Simulation summary

Calculations on polar orthorhombic (Pca21) ZrO2 with In on 6.25% of the cation sites and compensating vacancies on 1.56% of the O sites (clamped to the polar phase's (111) plane at -2% biaxial strain, in its own lowest orientation, one quasi-random Zr30In2O63 cell) with r²SCAN+rVV10 yield an effective coordination number of In of 6.3, an average length of bonds to In of 2.175 angstrom, an effective coordination number of Zr of 6.7, an average length of bonds to Zr of 2.131 angstrom, an effective coordination number of O of 3.4 and an average length of bonds to O of 2.132 angstrom.